{"formula": "tetragonal Cu2MnSiSe4", "sg": "I-42m", "case": "+1.6% biaxial strain in the (001) plane, other dimensions held", "xc": "M06-SX", "calculated band gap [eV]": 1.97}
{"formula": "orthorhombic InGa5NPAs4", "sg": "Pmm2", "xc": "optB88-vdW", "remark": "doubtful: it includes the strain energy of another functional's geometry", "formation energy [eV per atom]": -0.28}
{"formula": "BiTeF", "sg": "P63mc", "xc": "HSE", "calculated smallest direct gap [eV]": 1.981, "hole mass (harmonic mean over directions) [m_e]": 0.490}
{"formula": "tetragonal Ba5Bi2OSe", "sg": "P4/mmm", "xc": "HSE", "calculated band gap [eV]": 1.03}
{"formula": "tetragonal InGa4P5", "sg": "I-4m2", "xc": "PET-OMat-S+D3(BJ) (machine-learned potential)", "formation energy [eV per atom]": -0.35}
{"formula": "trigonal Si5Sn", "sg": "P3m1", "xc": "GFN1-xTB (tight binding)", "shear modulus (Hill average) [GPa]": 35.72, "Young's modulus (Hill average) [GPa]": 92.59, "elastic constant C11 [GPa]": 125.5, "elastic constant C12 [GPa]": 50.97, "elastic constant C13 [GPa]": 44.50, "elastic constant C33 [GPa]": 152.0}
{"formula": "orthorhombic Mn6Al2GaSi3", "sg": "Immm", "xc": "GGA-PBEsol", "density [g/cm³]": 6.268, "mean distance to the nearest neighbour [Å]": 2.513, "lattice constant a [Å]": 3.728, "lattice constant b [Å]": 6.808, "lattice constant c [Å]": 11.22, "mean distance from Al to its 12 nearest neighbours [Å]": 2.563}
{"formula": "orthorhombic VWP2", "sg": "Pmc21", "xc": "N12", "volume [Å³ per atom]": 13.2}